Computed values

formula	case	functional	remark	result
In-Ga-Zn oxide (amorphous, 1:4:1 metal atomic ratio)	O atom (bonded to 1 In and 2 Ga; 2.69 Å from the defect) at an O vacancy holding one H (charge -1; as H on metal; the missing O was bonded to 1 In and 2 Ga; nearest metals Ga at 1.5 Å, In at 1.6 Å, Ga at 2.3 Å, Ga at 3.3 Å and Zn at 3.6 Å)	DFT (r2SCAN)	not checked against measurements; a learned potential made the glass; metals trap two of the electrons, and in HSE06 such forms are almost never as stable as charge +1; without the cell's charged background, about 0.2 eV higher per unit of positive charge; with the core hole its sign may differ	initial-state O 1s binding-energy shift (relative to its element's mean in the defect-free film) 0.17 eV; initial-state O 1s binding-energy shift (relative to the same atom without the defect) -0.08 eV
nitrogen–sodium neutral-atom pair in isolation	lowest electronic state found, relative to the separated-atom limit	scalar-relativistic ωB97M-V	not checked against measurements	interaction energy (1.3 Å apart) 6.422 eV; interaction energy (1.4 Å apart) 4.426 eV; interaction energy (1.5 Å apart) 2.444 eV; interaction energy (1.6 Å apart) 1.090 eV; interaction energy (1.8 Å apart) -0.294 eV; interaction energy (2 Å apart) -0.970 eV